Calculated properties

* SnTeS4, neutral Te-on-S antisite (next to 1 Sn and 2 Te) in a sheet, 36-atom cell: HLE16 (remark: doubtful) ionization energy 7.6 eV
* (110) RuTa4 surface (space group I4/m), 15.3 Å thin film: r²SCAN work function 4.0 eV
* NiAs-type AlP (space group P63/mmc): LDA volume 16 Å³/atom
* (101) Cu2Pt3Mo surface (space group P4/mmm), 10.7 Å thin film: r²SCAN (remark: doubtful: the cell, or its vacuum, may be too small for this result) surface energy 2.2 J/m2
* Pd2Au5Zn (space group Pbam), Li substituting for Au (site 2 of 3), 10% Li: WC density of states within about 0.4 eV of the Fermi level 0.261 states/eV per atom
* (010) Al2Ru3Ti surface (space group Cmmm), 6.3 Å thin film: r2SCAN+rVV10 theoretical band gap 0.0 eV
* (10-11) Sn4NiPd2 surface (space group R-3m), 7.2 Å thin film: HSE06 (remark: doubtful: it includes the strain energy of another functional's geometry) surface energy 0.8 J/m2
* Li2Ti2Pt2AlGa (space group P4mm): r²SCAN volume 15 Å³/atom
* HfNbTi3C5 (space group I4mm): r2SCAN-L density of states within about 0.4 eV of the Fermi level 0.226 states/eV per atom
* SnSTe (space group P21/c): HSE06+D3(BJ) theoretical band gap 1.8 eV
* SnSiGe2C4 (space group I212121): GFN1-xTB (tight binding) volume 12 Å³/atom
* L10 AlTi: r2SCAN-L density of states within about 0.4 eV of the Fermi level 0.867 states/eV per atom
* (100) PdV2 surface (space group P4/nmm), 4.4 Å thin film: PBEsol density of states within about 0.2 eV of the Fermi level 1.006 states/eV per atom
* Pt2YB (space group P3212), iridium substitutional on platinum (Ir_Pt), 1 of 18 replaced: PBEsol substitution energy 0.6 eV
* ZnBa2O3 (space group C2/c), manganese substitutional on zinc (Mn_Zn), 1 of 4 replaced: r²SCAN (remark: doubtful: differences from other cells or methods may come from unequal k-meshes, smearings or other settings) largest spin moment on one atom 3.973 μB
* SnZnCu2S4 (space group I-4), iridium substitutional on tin (Ir_Sn), 1 of 4 replaced: r²SCAN theoretical gap between filled and empty levels 0.000 eV
* AlTi3C (space group R-3m), cadmium substitutional on aluminum (Cd_Al), 1 of 7 replaced: r²SCAN lattice constant a 5.904 Å, lattice constant c 7.228 Å, mean distance from the doped site to its 12 nearest neighbours 2.998 Å, change in volume per atom 0.522 %
* (10-10) AgW6 surface (space group R-3), 3.4 Å thin film: optB88-vdW density of states within about 0.2 eV of the Fermi level 1.016 states/eV per atom
* (010) FeUSi surface (space group Pnma), 7.7 Å thin film: PBEsol work function 4.2 eV
* Al6In2As3Sb5 (space group R3m), tellurium substitutional on antimony (Te_Sb) (site 5 of 5), 1 of 15 replaced: HSE06 (remark: doubtful: it includes the strain energy of another functional's geometry) substitution energy 0.5 eV
* NaTl2BiI6 (space group R3): r²SCAN lattice constant a 8.506 Å, lattice constant c 21.21 Å
* B5P2AsSb2 (space group C2): SG4 formation energy 0.0 eV/atom
* Nb3Se4 (space group P63/m): GFN1-xTB (tight binding) density of states within about 0.4 eV of the Fermi level 0.986 states/eV per atom
* SnCdPb3S5 (space group Cm), neutral vacant lead site (Vac_Pb) (site 2 of 3), 30-site supercell, all Δμ = 0 relative to the elemental phases: WC (remark: doubtful: it includes the strain energy of another functional's geometry) formation energy 1.5 eV
* NiTiSi4 (space group C2/m), neutral interstitial boron atom (B_i), periodic cell with 36 atoms: HISS density of states within about 0.4 eV of the Fermi level 0.200 states/eV per atom
* (110) MnRbFrF6 surface (space group F-43m), 12.5 Å thin film: r²SCAN net magnetic moment 0.3 μB/atom
* WSSe, atomically thin sheet: TASK electron affinity 3.6 eV
* NbZr4C5 (space group R-3m), neutral vacant carbon site (Vac_C) (site 2 of 3), 30-site supercell, all Δμ = 0 relative to the elemental phases: MACE-MPA-0 (machine-learned potential) formation energy 0.9 eV
* Ga2CuTe4 (space group I-42m), neutral interstitial hydrogen atom (H_i), 35-site supercell, all Δμ = 0 relative to the elemental phases: PBEsol formation energy 0.2 eV
* (100) Ag2AuSiSe4 surface (space group I-42m), 5.8 Å thin film: HSE06 theoretical band gap 0.0 eV
* Sn3Bi2As6 (space group Cm), aluminum substitutional on tin (Al_Sn) (site 3 of 3), 1 of 9 replaced: PBEsol lattice constant a 7.055 Å, lattice constant b 4.071 Å, lattice constant c 18.63 Å, mean distance from the doped site to its 6 nearest neighbours 2.729 Å, change in volume per atom -1.670 %
* ordered AlAs0.25Sb0.75 (space group P3m1): HSE06 mean electron effective mass 0.14 m_e